HSE12s predicts that MnRuCoSn [F-43m] has a net moment of 1.3 μB/atom. HSEsol gives the (100) surface plane of MnFeCoNi [I-4m2] (d_slab = 6.9 Å) a net moment of 2.4 μB/atom. r²SCAN predicts that the (100) surface plane of BaNd2CoO5 [Immm] (d_slab = 3.7 Å) has a net moment of 1.0 μB/atom. PBEsol predicts that the (010) surface plane of Sr2CoReO6 [P2_1/c] (d_slab = 11.0 Å) (remark: not the ground state) has a net moment of 0.2 μB/atom. MS0 gives the (100) surface of MoCo3 [Pmmn] (8.0 Å film) (remark: doubtful) a net moment of 0.7 μB/atom. HISS predicts that a sheet of PtV2Se6 [C2/m] (layer number N = 1) has a net moment of 0.3 μB/atom. r²SCAN gives scheelite GdNbO4 a net moment of 1.2 μB/atom. r²SCAN predicts that the (110) surface of CoPt2Ni [Pmm2] (8.6 Å film) has a net moment of 1.0 μB/atom. HSE06 predicts that a (010) film of Ag2Cu2TeO6 (about 9 Å thick (on the ordered crystal's own axes), with Zn for the outermost Cu) has a net moment of 0.1 μB/atom. PBEsol gives the (101) surface plane of DyCuOSe [P4/nmm] (d_slab = 3.5 Å) (remark: not the ground state) a net moment of 1.2 μB/atom. HSE06 gives the (11-20) surface plane of MnCu3Al6 [P3m1] (d_slab = 4.1 Å) a net moment of 0.4 μB/atom. PBEsol gives the (101) surface of UCuSb2 [P4/nmm] (7.8 Å film) a net moment of 0.6 μB/atom. HSE06 gives the (100) surface plane of KNaEuNbO5 [P4/nmm] (d_slab = 11.3 Å) a net moment of 0.7 μB/atom. r²SCAN predicts that the (11-20) surface of CoNi3Cu2 [P3m1] (3.7 Å film) has a net moment of 0.7 μB/atom. HSE06 predicts that the (100) surface plane of Ru2Ir3Co2 [C2/m] (d_slab = 4.3 Å) (remark: doubtful: the run may have ended in a false, metastable or unconverged electronic or spin state) has a net moment of 1.0 μB/atom. r2SCAN+rVV10 predicts that ScIr2Co [C2/m] has a net moment of 0.6 μB/atom. HSE06 gives the (010) surface plane of FeIr5 [Cm] (d_slab = 8.1 Å) a net moment of 0.6 μB/atom. LDA+SOC gives FePd2Pt2 [Cm] a net moment of 0.8 μB/atom. r²SCAN predicts that the (11-20) surface of RuRh2Co [R-3m] (4.0 Å film) (remark: doubtful) has a net moment of 0.7 μB/atom. PBEsol gives the (010) surface plane of Ag2MnCr2S6 [C2/m] (d_slab = 15.4 Å) a net moment of 0.8 μB/atom. HSE06 gives the (010) surface plane of Gd2B3C2 [Cmmm] (d_slab = 13.6 Å) a net moment of 2.1 μB/atom. PBEsol predicts that the (0001) surface plane of Co3Ni [P6_3/mmc] (d_slab = 7.9 Å) has a net moment of 1.4 μB/atom. PBEsol gives ZnCuMo2O8 [P-1] (remark: doubtful) a net moment of 0.1 μB/atom. LDA gives the (110) surface plane of IrCoPtAl [P4mm] (d_slab = 7.8 Å) a net moment of 0.5 μB/atom.